r²SCAN+rVV10 predicts that a film of R-3c gallium oxide (0001) on P-3m1 hafnium disulfide (0001) has an ideal work of separation of 0.437 J/m^2, a shortest nearest-neighbor distance across the interface of 2.70 Å and an interface dipole potential step ΔV of 0.623 eV.

r²SCAN+rVV10 predicts that a film of F-43m zinc sulfide (111)B on R-3m strontium uranate (01-12), fit 3 has an ideal work of separation of 0.978 J/m^2, a shortest nearest-neighbor distance across the interface of 1.85 Å and an interface dipole potential step ΔV of 0.349 eV.

r²SCAN+rVV10 predicts that a film of Pnma zirconium monogermanide (110) on F-43m cadmium telluride (110) (remark: this method failed a lab check: work of separation) has an ideal work of separation of 0.937 J/m^2.

r²SCAN+rVV10 gives Ta-ended tantalum nitride (10−12) (tungsten carbide structure) with a nickel monoaluminide (110) overlayer an ideal work of separation of 3.32 J/m^2, an adhesion work (no more than twice the surface energy of the metal) of 3.32 J/m^2, a θ_c of 48.4 degrees and an interfacial distance of 1.92 Å.

r²SCAN+rVV10 predicts that Fm-3m Cu(110) on Fd-3m Y2Ti2O7(110), fit 2 (remark: this method failed a lab check: work of separation) has an ideal work of separation of 1.02 J/m^2.

r²SCAN+rVV10 predicts that a film of P4_2/mnm ruthenium dioxide (101) on P6/mmm ThIr5(0001), fit 2 has an ideal work of separation of 3.37 J/m^2, a shortest nearest-neighbor distance across the interface of 1.94 Å and a contact potential of 0.612 eV.

r²SCAN+rVV10 predicts that a film of P6_3/mmc molybdenum diselenide (0001) on P4/nmm lanthanum oxyfluoride (001) has an ideal work of separation of 0.281 J/m^2, a shortest nearest-neighbor distance across the interface of 2.97 Å and an interface dipole potential step ΔV of -0.582 eV.

r²SCAN+rVV10 predicts that a film of I-42d silver gallium sulfide (101) on I4/mcm thallium indium diselenide (211) has an ideal work of separation of 0.651 J/m^2, a shortest nearest-neighbor distance across the interface of 2.53 Å and an interface dipole potential step ΔV of 0.00620 eV.

r²SCAN+rVV10 predicts that Fm-3m Pt(110) on I4/mmm La2BiO2(101), fit 2 has an ideal work of separation of 2.60 J/m^2, a shortest nearest-neighbor distance across the interface of 2.19 Å and a contact potential of 2.19 eV.

r²SCAN+rVV10 predicts that Pmmn CuTe(001) on P63/mmc WS2(0001) (remark: this method failed a lab check: work of separation) has an ideal work of separation of 0.306 J/m^2.

r²SCAN+rVV10 gives a film of Fm-3m calcium sulfide (100) on F-43m indium phosphide (110) an ideal work of separation of 0.650 J/m^2, a shortest nearest-neighbor distance across the interface of 2.81 Å and an interface dipole potential step ΔV of -1.44 eV.

r²SCAN+rVV10 gives a film of C2/m Sb2AsS2(20-1) on I-4 Hg2GeSe4(001) an ideal work of separation of 0.393 J/m^2, a shortest nearest-neighbor distance across the interface of 2.75 Å and an interface dipole potential step ΔV of -0.591 eV.

r²SCAN+rVV10 gives a film of I4/mcm pentamolybdenum trisilicide (100) on I4_1/a zirconium germanate (001) (remark: this method failed a lab check: work of separation) an ideal work of separation of 2.00 J/m^2.

r²SCAN+rVV10 gives a film of P-42_1c tetrapalladium sulfide (100) on Fm-3m cobalt disilicide (110) an ideal work of separation of 3.93 J/m^2, a shortest nearest-neighbor distance across the interface of 2.30 Å and a contact potential of 0.00167 eV.

r²SCAN+rVV10 predicts that a film of F-43m zinc selenide (110) on Fd-3m zinc aluminate (110) has an ideal work of separation of 1.02 J/m^2, a shortest nearest-neighbor distance across the interface of 1.96 Å and an interface dipole potential step ΔV of 0.261 eV.

r²SCAN+rVV10 predicts that Fm-3m VN(100) on Pm-3m CoAl(100), fit 3 has an ideal work of separation of 4.63 J/m^2, a shortest nearest-neighbor distance across the interface of 1.87 Å and a contact potential of -0.537 eV.